First-principles data

Calculations on CuAs (P63/mmc) with PBEsol with the coupling to phonons yield an electronic specific heat coefficient γ of 3.50 mJ/(mol K²). Calculations on Nb3MoSe8 (Pm) with PBEsol with the coupling to phonons yield an electronic specific heat coefficient γ of 43.59 mJ/(mol K²). With PBEsol with the coupling to phonons, we obtain for Ba7Pd5 (C2/m, monoclinic) an electronic specific heat coefficient γ of 17.12 mJ/(mol K²). Calculations on Pd7AuAs2 (I4/mmm, tetragonal) with PBEsol with the coupling to phonons yield an electronic specific heat coefficient γ of 14.01 mJ/(mol K²). Calculations on Ti3SnN2 (P63/mmc, hexagonal) with PBEsol with the coupling to phonons yield an electronic specific heat coefficient γ of 17.20 mJ/(mol K²). Calculations on In3SiO6 (R-3, rhombohedral) with PBEsol with the coupling to phonons yield an electronic specific heat coefficient γ of 4.44 mJ/(mol K²). With PBEsol with the coupling to phonons, we obtain for Ti2InC (P63/mmc, hexagonal) an electronic specific heat coefficient γ of 3.08 mJ/(mol K²). Calculations on Ba6Pd2Ag (P-31m, trigonal) with PBEsol with the coupling to phonons yield an electronic specific heat coefficient γ of 14.57 mJ/(mol K²). Calculations on Y3As2Se (Immm, orthorhombic) with PBEsol with the coupling to phonons yield an electronic specific heat coefficient γ of 4.39 mJ/(mol K²). With PBEsol with the coupling to phonons, we obtain for Y5AsS4 (I4/m, tetragonal) an electronic specific heat coefficient γ of 14.11 mJ/(mol K²). With PBEsol with the coupling to phonons, we obtain for ZrNb2C3 (P-3m1, trigonal) an electronic specific heat coefficient γ of 6.88 mJ/(mol K²). With PBEsol with the coupling to phonons, we obtain for Sn3Se4 (R-3m, rhombohedral) an electronic specific heat coefficient γ of 9.81 mJ/(mol K²).